Calculated properties

| compound | case | functional | remark | E_B(Ta 4f7/2) − E_B(substrate Ta 4f7/2) [eV] | ΔBE_initial(Ta 4f7/2) vs. substrate peak [eV] | final-state relaxation term in BE(Ta 4f7/2) − BE(substrate Ta 4f7/2) [eV] |
|---|---|---|---|---|---|---|
| distorted form of the adsorbate-free c-TaN(100) surface | Ta atom (bonded to 5 N, and to N of the surface) of intact adsorbed Ta(NMe2)5, coverage 0.65 per nm² | r2SCAN ΔSCF on r2SCAN+rVV10 geometries | its lab check passed, but had no case like this; the thin slab distorts; the surface is metastable, as it has a lower form; partly dissociated, with a bond stretched by over 18%; the slab is probably too thin, so it may be 0.4 eV off; less sure for a transition metal in a compound | 0.54 | 0.47 | 0.07 |